Simulation summary

InGaZnO4 in the amorphous phase, O atom (of a hydroxyl; neighbours Ga at 1.88 Å (which has 4 O), Zn at 2.10 Å (5 O), Zn at 2.23 Å (5 O); H at 0.973 Å; 0.97 Å from the defect) at interstitial H (charge +1; as a hydroxyl; nearest metals Ga at 2.4 Å, Zn at 2.5 Å, Zn at 2.7 Å, Zn at 2.8 Å and Ga at 2.9 Å) | HSE06 ΔSCF on r2SCAN geometries (remark: a learned potential made the glass; includes a lasting rearrangement of the glass; without the cell's charged background, about 0.2 eV higher per unit of positive charge) | core-level O 1s binding-energy shift (relative to its element's mean in the defect-free film) 1.81 eV